Simulation summary

Crystal; Symmetry; System; Method; Binding energy of the lowest direct exciton [eV]; Energy of the lowest bright exciton [eV]; Refractive index at 589 nm with excitons
NaHClBr; Cm; +1.5% biaxial strain in the (100) plane; HSE06+BSE; 0.981; 4.749; 1.847